DFT results

| crystal | system | functional | remark | result |
|---|---|---|---|---|
| interstitial C near the interface of SiO2 on 4H-SiC(1-100) | 0.9 Å into the 4H-SiC from interface 1, bonded to 3 C at charge +2, bonded to 3 C + 1 Si at charge -4 | TASK | one site in one model; a metastable level in HSE06; includes a wider rearrangement of the stack; the defect moves or rebonds away from this site; not converged with the cell's size; an unsure charge correction; the same calculation in HSE06 missed its lab check | (-1/-2) charge transition level above the VBM of 4H-SiC 0.75 eV |
| interstitial H near the interface of Al2O3 on 4H-SiC(0001) | 4.8 Å into the 4H-SiC from interface 2, the C face, (000-1), of 4H-SiC against Al2O3, bonded to 1 C + 1 Si at charge +1, bonded to 3 Si at charge -1 | HSE06 | one site in one model; a metastable level; this method missed its lab check | (+1/0) charge transition level above the VBM of 4H-SiC 2.37 eV; +1/0 transition level below the CBM of 4H-SiC 0.77 eV; thermodynamic transition level ε(+1/0) relative to the valence band maximum of amorphous Al<sub>2</sub>O<sub>3</sub> 4.91 eV; (+1/0) charge transition level below the CBM of amorphous Al<sub>2</sub>O<sub>3</sub> 0.52 eV; (0/-1) charge transition level above the VBM of 4H-SiC 1.19 eV; 0/-1 transition level below the CBM of 4H-SiC 1.95 eV |